We ran HSE06 on GaLiK2F6 in P4/mmm and found that its theoretical least direct gap is 7.47 eV.